Computed values

## Lu2NiOs3 (P63/mmc)
DFT-PBE results
calculated band gap: 0.0 eV

## MnSnO4 (I4_1md, no. 109)
DFT-r2SCAN results
atomic volume: 11 Å³/atom

## CrCoBe4 (F-43m, no. 216)
DFT-r2SCAN results
B0: 164 GPa

## Cs2MnP2 (Ibam, no. 72)
DFT-r2SCAN results
max. atomic moment: 3.11 μB
saturation magnetic polarisation Js: 0.21 T
spin polarization ratio at the Fermi energy (absolute value): 98 %
ferromagnetic stabilization energy relative to the lowest competing magnetic order: 0.0 meV per magnetic atom

## wurtzite-derived BeSiN2
DD-r2SCANH results
calculated band gap: 7.5 eV

## CuAlSi2N4 (Pc)
DFT-r2SCAN results
magnetic moment per atom: 0.0 μ_B/atom

## Cs4Sb2Br3Cl9 (R3m, no. 160)
HSEsol results
max. atomic moment: 0.19 μB
saturation magnetic polarisation Js: 0.02 T

## Li2CaGeO4 (I-42m)
the RPA on formation and cohesion (on PBEsol's orbitals) results
cohesive energy in the random-phase approximation: 4.68 eV atom⁻¹
compound formation energy from RPA total energies: -2.47 eV atom⁻¹

## NaBa2OsO6 (Fm-3m, no. 225)
DFT-r2SCAN results
energy required to liberate one O2 molecule: 4.03 eV per molecule
first-step weight loss due to O2 release: 2.4 %

## Ba2Mn3RuAs4 (C2/m, no. 12)
DFT-r2SCAN results
atomic volume: 23 Å³/atom

## GeIrTe (P2_1/c, no. 14)
DFT-PBE results
formation enthalpy: -0.4 eV atom⁻¹

## Li2BeH4 (I-42d, no. 122)
DFT-PBE results
formation enthalpy: -0.3 eV atom⁻¹

## Tl4HgTe3 (I4/mcm, no. 140)
r2SCAN+rVV10 results
ρ_calc: 9.54 g/cm³
formation energy ΔEcp relative to the most competing phases: 29 meV per atom
cohesive energy Ec: 2.48 eV atom⁻¹
N(EF): 0.25 per eV per atom

## PbHgF4 (I4_1/amd, no. 141)
r2SCAN+rVV10 results
lowest zone-center optical phonon frequency: 67 cm⁻¹
max. Gamma-point phonon frequency (incl. LO/TO splitting): 354 cm⁻¹

## CaCO3 (P6322)
DFT-r2SCAN results
ρ_calc: 2.68 g/cm³
formation energy ΔEcp relative to the most competing phases: 12 meV per atom
cohesive energy Ec: 6.05 eV atom⁻¹
expt.: CaCO3 (R-3c): cohesive energy = 5.916 eV per atom; CaCO3 (trigonal (marble), R-3c): density = 2.71 g/cm³

## CaZr2N2 (R-3m, no. 166)
DFT-r2SCAN results
max. atomic moment: 0.10 μB
saturation magnetic polarisation Js: 0.12 T
spin polarization ratio at the Fermi energy (absolute value): 21 %
ferromagnetic stabilization energy relative to the lowest competing magnetic order: 10 meV per magnetic atom

## Rh2Si (Fm-3m, no. 225)
DFT-PBE results
atomic volume: 15 Å³/atom

## Na2CoMnO4 (P2/m)
DFT-r2SCAN results
atomic volume: 10 Å³/atom

## Na6UMg2P (Pmmn)
DFT-r2SCAN results
remark: the magnetic order is undecided
max. atomic moment: 2.30 μB
saturation magnetic polarisation Js: 0.11 T
spin polarization ratio at the Fermi energy (absolute value): 14 %
ferromagnetic stabilization energy relative to the lowest competing magnetic order: 2 meV per magnetic atom

## Bi2ThO4Se (P4/mmm, no. 123)
DFT-HSE06 results
calculated band gap: 0.7 eV

## BeNi3S4 (P-4m2, no. 115)
r2SCAN+rVV10 results
ρ_calc: 4.28 g/cm³
cohesive energy Ec: 4.46 eV atom⁻¹
N(EF): 0.298 per eV per atom

## BaAgSb (P-6m2, no. 187)
DFT-HSE06 results
calculated band gap: 0.6 eV

## Zr3SO9 (P-3, no. 147)
a learned potential, which relaxed it where DFT didn't results
volume from machine-learning force field relaxation without DFT refinement: 13.47 Å³/atom
formation energy of the structure optimised solely with a machine-learnt potential: -3.070 eV atom⁻¹
energy above hull after MLIP-only relaxation: 34 meV per atom

## ScMnBi2 (P-3m1, no. 164), double counting: fixed, kelvin: 600
PBEsol+DMFT at 600 K with a fixed double counting, paramagnetic results
band gap of the paramagnetic state from DMFT: 0.0 eV
maximum persistent local magnetic moment along one axis in the paramagnetic state (DMFT): 3.8 μB
largest instantaneous local magnetic moment along one axis from DMFT: 3.87 μB

## Y2BeO4 (Pnma, no. 62)
DFT-HSE06 results
calculated Eg^dir: 5.41 eV

## LaNi8 (R3m)
DFT-r2SCAN results
magnetic moment per atom: 0.5 μ_B/atom

## KPb3 (Pm-3m, no. 221)
DFT-r2SCAN results
electronic DOS at the Fermi energy normalised by its fuller-side mean: 1.23
fuller-side mean DOS ⟨N(E)⟩: 0.61 per eV per atom

## TlBe2(BO3)F2 (R32, no. 155)
r2SCAN+rVV10 results
magnetic moment per atom: 0.0 μ_B/atom

## TlSbSe2 (Amm2, no. 38)
r2SCAN+rVV10 results
formation enthalpy: -0.3 eV atom⁻¹

## β-YF3-type LuF3, without spin polarization
DFT-r2SCAN results
ρ_calc: 8.31 g/cm³
cohesive energy Ec: 6.13 eV atom⁻¹
expt.: LuF3 (Pnma): density = 8.3 g/cm³

## Tl2ZnBr4 (P2_12_12_1, no. 19)
r2SCAN+rVV10 results
formation enthalpy: -1.0 eV atom⁻¹

## SmMnSi (P4/nmm, no. 129)
DFT-r2SCAN results
remark: 4f moments left out
max. atomic moment: 3.69 μB
saturation magnetic polarisation Js: 0.00 T
spin polarization ratio at the Fermi energy (absolute value): 0.0 %
ferromagnetic stabilization energy relative to the lowest competing magnetic order: -180 meV per magnetic atom